We ran OFR2 on F on the O site (F_{O}) (5-fold site) in RbLiCrO4 (space group P63, No. 173) (1 of 24 replaced) and found that its net spin moment of the cell is 1 μB and its largest spin moment on one atom is 0.855 μB.
When Zn on the Cu site (Zn_{Cu}) in Cs5CuO2Te (space group P4/mmm, No. 123) (1 of 4 replaced) is calculated with HSE06 (remark: doubtful), the net spin moment of the cell is 1 μB.
When Cu substituting for Ge in a sheet of GeS (1 in 16) is calculated with r²SCAN, the net spin moment of the cell is 1 μB and the largest spin moment on one atom is 0.221 μB.
When N on the O site (N_{O}) (site 2 of 4) in KB2TaO6 (space group Pmn21, No. 31) (1 of 24 replaced) is calculated with r²SCAN+rVV10, the net spin moment of the cell is 1 μB and the largest spin moment on one atom is 0.667 μB.
We ran LDA on Sn on the Au site (Sn_{Au}) in AuPO4 (space group C2/c, No. 15) (1 of 6 replaced) and found that its net spin moment of the cell is 1 μB and its largest spin moment on one atom is 0.491 μB.
We ran PBEsol on a neutral F interstitial (F_{i}) in CsHgAlF6 (space group P312, No. 149) (calculated in a cell of 27 atoms) (remark: doubtful) and found that its net spin moment of the cell is 0.311 μB and its largest spin moment on one atom is 0.247 μB.
We ran PBEsol on a neutral vacant Ge site (Va_{Ge}) in a sheet of CuGeO3 (calculated in a cell of 30 atoms) (remark: not the ground state) and found that its net spin moment of the cell is 0.000 μB and its largest spin moment on one atom is 0.062 μB.
We ran r²SCAN on a neutral Cu antisite on the Te site (Cu_{Te}) in Cu3VSe2Te2 (space group Cmm2, No. 35) (calculated in a cell of 32 atoms) and found that its net spin moment of the cell is 1 μB and its largest spin moment on one atom is 0.947 μB.